Computed values

CoAuSi4 (R-3m) by PET-OMat-S (machine-learned potential) => lowest q = 0 optical phonon frequency ν_opt (minus sign if imaginary) 41.97 1/cm
Ca6Ge2OS (Fm-3m, #225) by DFT (PBE) => heat of formation -1.25 eV per atom
OSeZn2 (Cmmm, #65) by DFT (PBE) => Se–neighbour distance averaged over the 4 closest atoms 2.460 Å
Cd3SSeTe (P3m1, #156) by SevenNet-0 (machine-learned potential) => Voigt–Reuss–Hill shear modulus 11.45 GPa, VRH-averaged elastic modulus E 31.40 GPa, elastic stiffness c11 55.39 GPa, elastic stiffness c12 34.27 GPa, elastic stiffness c13 30.30 GPa, elastic stiffness c33 65.30 GPa
β-I2Pt, (110) surface, 10.3 Å thick layer by DFT (PBEsol) => calculated bandgap 0.61 eV
CdMgO4Zn2 (Pm, #6) by SevenNet-l3i5 (machine-learned potential) => incompressibility 114 GPa
Bi2GeS2Te2 (R3m, #160) by DFT (LDA) => heat of formation -0.25 eV per atom
low cristobalite (O2Si), neutral native oxygen interstitial (O_i), supercell of 24 atoms by DFT (PBE) => max. displacement of host atoms 0.860 Å